Computed values

Ta2Zn3Ga14Ge (R-3m) by r²SCAN => theoretical band gap 0.00 eV
NaAgSbAs (Pna2_1), temperature: 900, bands: hse06, carriers: electrons, doping: 19 by strained cells' levels (r2SCAN, without spin-orbit coupling) => deformation potential constant E1 for electrons 1.2 eV
LaBi3Ge3Se9S3 (R3c) by HSE => theoretical smallest direct band-gap energy Eg,dir 2.25 eV
BaTa2Se4 (Pbcm) by HSE (remark: with spin-orbit coupling) => ΔE vs. competing phases 41 meV/atom
3R-CuInO2, temperature: 300, grain: 50 by HSE => lattice part of the thermal conductivity parallel to c at 300 K (Boltzmann transport theory, HSE06 hybrid DFT) 42.03 W/(m K), bulk-normalised phonon thermal conductivity κph/κph,bulk at grain size d = 50 nm and T = 300 K (HSE06) 32 %
Cs2SnGeTe4 (P2_1/c) by HSE => theoretical band gap 1.81 eV
RbNbTe2 (P6_3/mmc) by r2SCAN+rVV10 => theoretical band gap 0.79 eV
Mn6Al5Si6 (I4/mmm) by r2SCAN+rVV10 => maximum magnetic moment on an individual atom 1.08 μB, μ0M 0.05 T, absolute value of the spin polarization at EF 73 %, energy change from FM to the most stable non-FM ordering 12 meV per magnetic atom